DFT results

crystal & symmetry & system & method & remark & result \\
\hline
α-cristobalite SiO$_2$(101) slab with single (Q3) silanols at a coverage of 4.9 nm⁻² & - & Fe atom (in FeHS; bonded to S, and to 2 O of the surface) of the adsorbed product of the step O-Fe(C5H5)* + H2S → O-Fe(SH)* + CpH (earlier: FeCp2 binds at O-H and loses Cp as CpH), coverage 0.61 × 10¹⁴ cm⁻² & r2SCAN ΔSCF on r2SCAN+rVV10 geometries & its lab check passed, but had no case like this; its calibration, in a metal, may not carry over; the product may have lower forms; less sure, as electrons probably drifted into a level that the hole pulls down; about the mean of a spin-split line; functionals disagree widely; less sure for a transition metal in a compound & Fe 2p3/2 core ionization energy (relative to the vacuum level of the surface with no adsorbate, calibrated using one experimental peak) 715.71 eV \\
α-alumina & No. 167 & nearest-neighbor Ge$_\text{Al}$–N$_\text{O}$ pair, charge +1, spin 1/2, about C1 symmetry, nucleus: Al with 5 O at 1.82 to 2.01 Å and 1 N at 2.10 Å, 2.1 Å from the atom with the most spin & PBEsol on HSE06 geometries & the isotropic part lacks core polarization & ²⁷Al Fermi contact coupling A$_{iso}$ 3.05 MHz; ²⁷Al anisotropic hyperfine constant b (A∥ = a + 2b) 3.37 MHz \\
the aqueous cleavage of the Si-C bond of SiH-CH2 at a corner of the cage Si4(CH2)6, whose other corners bear H (a cluster model of SiC) by OH⁻ & - & 3 further explicit waters, etchant at 1 mol/L, an alternative to the lowest path found, direct path with no adduct & PBE0-D3(BJ)/SMD//B3LYP-D4 & this method missed its lab check & activation free energy at 25 °C (largest rise from the reactants or any earlier minimum) 143.0 kJ mol⁻¹ \\
oxidative addition reaction RhCl3 + GeH4 → RhH(GeH3)Cl3 in the gas phase & - & - & ωB97X-D3(BJ) & a species has a lower, rearranged form & product Ge-H distance for the bond that was broken 2.13 Å; Ge-H Mayer BO (cleaved bond, product) 0.09; length of the newly formed Rh–Ge bond in the product 2.52 Å; Mayer bond index for the Rh-Ge bond formed in the product 0.54; length of the newly formed Rh–H bond in the product 1.50 Å; Mayer bond index for the Rh-H bond formed in the product 0.80 \\
a-In-Ga-O (cation ratio In:Ga = 1:5) & - & Ga atom (bonded to 4 O; 3.17 Å from the defect) at interstitial H (charge -1; as H on metal; nearest metals Ga at 1.7 Å, Ga at 1.8 Å, Ga at 2.7 Å, Ga at 3.2 Å and Ga at 3.2 Å) & r2SCAN meta-GGA & not checked against measurements; a learned potential made the glass; usually not the lowest form at this charge; without the cell's charged background, about 0.2 eV higher per unit of positive charge; with the core hole its sign may differ & Ga 1s XPS binding energy shift (initial-state approximation) referenced to the mean of all Ga sites in the defect-free film 0.03 eV; Ga 1s binding energy shift without final-state effects, relative to the same atom in the absence of the defect -0.16 eV \\
a-In-Zn-O (cation ratio In:Zn = 1:5) & - & O atom (bonded to 1 In and 3 Zn; 3.56 Å from the defect) at an O vacancy (charge +2; the missing O was bonded to 3 In and 1 Zn; nearest metals In at 2.3 Å, In at 2.4 Å, In at 2.7 Å, Zn at 2.8 Å and Zn at 3.2 Å) & r2SCAN meta-GGA & such values missed their lab check; a learned potential made the glass; the sign means little, as η is near 1 & ¹⁷O C_Q -2.45 MHz; quadrupolar asymmetry parameter η$_Q$ 0.98 \\
ferroelectric lithium niobate & No. 161 & Ag$_\text{Nb}$ defect & DD-RSH-CAM & less sure for a partly filled d or f shell & triple acceptor level (2-/3-) above E$_v$ 2.70 eV; triple acceptor level (2-/3-) below E$_c$ 3.49 eV; transition level (3-/4-) above E$_v$ 3.49 eV; transition level (3-/4-) below E$_c$ 2.70 eV \\
baddeleyite-type hafnium oxide & - & nearest-neighbor W$_\text{Hf}$–O$_\text{i}$ pair, charge -1, spin 1/2, about C1 symmetry, nucleus: W with 8 O at 1.96 to 2.33 Å, part of the defect and with the most spin & HSE06 hybrid DFT & transition-metal guests' couplings missed their lab check; the orbital term is left out, and may be large; the isotropic part lacks core polarization; in a test radical the isotropic part was over 25% off the all-electron value & dipolar hyperfine constant T(¹⁸³W) (A∥ = A$_{iso}$ + 2T) 31.8 MHz \\
post-reactive complex in the gas-phase reaction of PtH$_3$F$_3$ with H$_2$ to give PtH$_4$F$_2$ and HF & - & 2S+1 = 3 & ωB97X-D3(BJ) & - & Hirshfeld fragment charge (first reactant) -0.16 e; net spin population (α − β) on the first reactant moiety 1.75 \\
amorphous In-Ga-Zn oxide (In:Ga:Zn = 3:2:1) & - & Zn atom (bonded to 5 O at 1.97 to 2.16 Å), defect-free, quenched sample 4 & LAK on r2SCAN geometries & such values missed their lab check; a learned potential made the glass & electric quadrupole interaction constant C_Q(⁶⁷Zn) 8.7 MHz \\
glassy Ga$_2$O$_3$ & - & Ga atom (bonded to 5 O; 3.89 Å from the defect) at interstitial H (charge +1; as a hydroxyl; nearest metals Ga at 2.4 Å, Ga at 2.5 Å, Ga at 3.0 Å, Ga at 3.1 Å and Ga at 3.2 Å) & HSE06 on r2SCAN geometries & such values missed their lab check; a learned potential made the glass; the sign means little, as η is near 1 & ⁷¹Ga C_Q 9.1 MHz \\
4H-SiC & P63mc & Cl on C's site next to P on C's site, 4H polytype, charge -1, spin 1/2, on the hexagonal site of C and the quasi-cubic site of C, about C1 symmetry, nucleus: C with 4 Si at 1.83 to 1.89 Å, 1.83 Å from the atom with the most spin & DD-PBE0 on HSE06 geometries & probably depends on the cell's size & isotropic HFCC for ¹³C 28.6 MHz; dipolar ¹³C hyperfine coupling constant T (A∥ = a$_{iso}$ + 2T) 1.81 MHz; ∫(ρ↑ − ρ↓) dV over the atom's Voronoi cell 0.029 electrons \\
interstitial H in non-crystalline Sn-Zn oxide of metal ratio Sn:Zn = 1:2 & - & mean value over samples & DD-PBE0 & a learned potential made the glass; the activation energy is too high, to judge by measurements on In-Ga-Zn oxides & long-range diffusion barrier relative to the most stable site, q = +1 1.27 eV \\
attack by H$_3$PO$_4$(aq) on the SiON model cluster SiF$_3$-OSi(NH$_2$)$_3$ with rupture of the Si–O bond & - & explicit solvation by 3 further H2O, 1 mol dm⁻³ etchant, by an associative mechanism & r2SCAN-D4/SMD//B3LYP-D4 & this method missed its lab check; no saddle was found, so a constrained structure stands in for it & relative Gibbs energy of TS1 (Si-O formation, 25 °C, separated reactants taken as zero) -6.3 kJ mol⁻¹ \\
cubic AlGa$_3$P$_4$ & No. 215 & Au$_\text{Ga}$ defect, ordered alloy & HSE06 hybrid DFT & - & ZPL for capture of a valence-band hole (initial charge state -2) 1.19 eV; lattice relaxation energy for hole capture by the -2 charge state 0.19 eV; ⟨ħω⟩ (h⁺ capture, initial q = -2) 31 meV; lower limit of the Huang-Rhys parameter for hole capture at q = -2 6.3; ΔE$_b$ (classical, nonradiative hole capture, q = -2) 1.28 eV; emission peak energy for radiative hole capture in charge state -2 1.00 eV \\
Pt & Fm-3m & solute Fe on the (111) surface, unreconstructed, with the B step (close-packed, with a triangular microfacet), on the vicinal (332) surface with terraces 12.8 Å wide, one Fe per 8.3 Å of step, with Fe as an adatom on the terrace, in an fcc hollow & GGA-PBEsol & - & Δz above the unrelaxed top layer of the terrace 1.76 Å; shortest Fe-Pt interatomic distance 2.37 Å \\
CuAu-I ordered GaInAs$_2$ & No. 115 & Cu$_\text{Ga}$ defect, total spin moment of 1 μB in the -1 charge state and 0 μB in the -2 charge state & HSE06 hybrid DFT & such energies were too low in their lab check & vertical emission energy for radiative electron capture at charge state -1 0.07 eV; vertical defect-to-conduction-band transition energy, initial charge -2 0.26 eV; E$_{em}$^vert (h⁺ capture, initial q = -2) 0.37 eV; vertical hole photoionization energy of the defect in charge state -1 0.56 eV \\
bare Ir(111) & - & band of the skeletal bend at CH bonded to two C and Ir (mixed with the C-C stretch of CH3 bonded to C; the lower in wavenumber of 2 such; one mode per cell) at the reacting site after the step Pt(MeCp)Me3 → Pt(MeCp)Me2* + Me*, 1.0 nm² cell & GGA-PBEsol & not checked against measurements; other bonds also changed, which the equation doesn't show; the product may have lower forms & per-cell infrared absorption intensity for light polarized normal to the surface 0.0 km/mol \\
titanium nitride (TiN) & No. 225 & ordered alloy with Cr substituting for 1 of 8 Ti atoms, neutral Ti7CrN8 cell of symmetry Fm-3m, in tension along [100], other stresses relaxed & RPBE & - & true tensile stress σ at ε = 15% 23.1 GPa; true tensile stress σ at ε = 17.5% 23.5 GPa; true tensile stress σ at ε = 20% 23.5 GPa; true tensile stress σ at ε = 22.5% 22.9 GPa \\
IrCl(CO)$_3$ adsorbed on Si-terminated IrSi(011) (b < a < c) precovered with 7.6 Cl nm⁻² & - & surface cell area 1.57 nm² & RPBE//rev-vdW-DF2 & the same calculation in rev-vdW-DF2 missed its lab check on clean surfaces; a bond is so stretched that an adsorbate may be little more than its pieces; the layer rearranges into a higher form than its reference, and a lower one may exist; an adsorbed state may be short-lived; it may split as it lands & adsorption energy, with more negative values meaning stronger binding 2.04 eV; adsorption energy difference from the bare surface (positive if weaker) 3.61 eV \\
B monomer on Os(0001) & - & - & r2SCAN+rVV10 & - & adatom–Os bond length (shortest) at the lowest-barrier diffusion transition state 1.98 Å; transition-state height above the clean surface's topmost atom, for the lowest-barrier hop 1.34 Å; net atomic charge from Bader analysis at the saddle of the easiest hop 0.09 e; abs(m$_s$) of the adatom from Hirshfeld partitioning, saddle point of the lowest-barrier hop 0.00 μB \\
H-containing O vacancy near the interface of Al$_2$O$_3$ on an As-terminated In$_{0.5}$Ga$_{0.5}$As(001) surface & - & interface 1 (upper In$_{0.5}$Ga$_{0.5}$As(001), As-terminated, against Al$_2$O$_3$) + 1.0 Å into a-Al$_2$O$_3$ & HSE06 hybrid DFT & one site in one model; this method missed its lab check & isotropic hyperfine coupling constant A$_{iso}$ of the 27Al nucleus with the most spin density, charge state 0 590.1 MHz \\
trigonal divanadium nitride (V$_2$N) & No. 162 & vacancy-mediated Na diffusion, on the V sublattice, in a pair with one V vacancy & PBEsol on r2SCAN geometries & not checked against measurements & E$_b$(solute–vacancy), with E$_b$ > 0 for attraction 0.90 eV \\
ZB gallium arsenide & - & nearest-neighbor C$_\text{As}$–Te$_\text{As}$ pair, charge 0, Cs symmetry, local vibrational mode: the highest of 3, mainly a stretch of Ga-C & HSE06 at r2SCAN's lattice & - & harmonic frequency calculated in the 64-atom host supercell with one k-point 592 1/cm \\